compound & symmetry & theory & result \\
\hline
Al₉Ni₃Er & R32 & r2SCAN meta-GGA & crystal density 4.75 g cm⁻³; energy above the lowest-energy combination of other phases -26 meV per atom; density of states at the Fermi level 0.17 per eV per atom \\
CsBa3(N3)Te3 & P2/m & HSE06 hybrid DFT & calculated band gap 2.51 eV \\
BaRb$_{2}$Te$_{2}$ & P-3m1, No. 164 & r2SCAN+rVV10 & crystal density 4.08 g cm⁻³; energy above the lowest-energy combination of other phases 78 meV per atom; atomization energy per atom 3.27 eV per atom \\
NC–Si–O–Si–SH dimers at +2% strain & - & VASP (PBE, half hole) & N(1s) core-electron binding energy shift -1.08 eV; Si 2p chemical shift for the left atom 1.42 eV \\